At the PBE0-D3(BJ) on r2SCAN+rVV10 geometries level, the reaction Se-Se + HF → Se-F + H-Se of one molecule with one Se-Se bond in GeSe2 in non-crystalline form (lowest found in a search over such bonds) (remark: barely checked against measurements; a learned potential made the glass; probably about 0.2 eV too low, to judge by coupled cluster on molecules) shows a transition-state energy (relative to the free gas and the empty glass) of 1.11 eV.